## Pd2Lu2Li2SiGe (No. 160)
DFT-PBEsol results
electron effective mass: 0.38 m0

## Al5GaP4N2 (No. 8)
rSCAN results
electron effective mass: 0.22 m0

## Al2HgPo4 (No. 82)
DFT-r2SCAN results
electron effective mass: 0.06 m0

## NbSeSH (No. 160), -3% uniaxial deformation along [11-20]
HSE06+D3 results
remark: doubtful
electron effective mass: 0.62 m0

## LaLuO3 (P2/c)
DFT-HSE06 results
electron effective mass: 1.45 m0

## C2H9N5S7 (No. 2)
rVV10 results
remark: doubtful
electron effective mass: 3.39 m0

## In2SrS4 (No. 97)
DFT-PBEsol results
electron effective mass: 0.27 m0

## Tl3SeO4F (I4/mcm), +2.4% uniaxial strain along [001]
DFT-r2SCAN results
electron effective mass: 0.50 m0

## AlGaP2 (No. 156), (0001)-plane biaxial strain: +1%
DFT-PBEsol results
remark: doubtful
electron effective mass: 0.15 m0

## ZrMgLiNaSe4 (No. 10), uniaxial ε_[100] = -1.5%, ε_⊥ = 0
DFT-HSE06 results
electron effective mass: 0.47 m0

## 15R-ZnS
DFT-r2SCAN results
electron effective mass: 0.20 m0
measured: ZnS (phase not stated): electron mass = 0.28 m_e (at Γ)

## HfIn2MgO6 (No. 148), uniaxial ε_[1-100] = -1.5%, ε_⊥ = 0
DFT-r2SCAN results
electron effective mass: 0.35 m0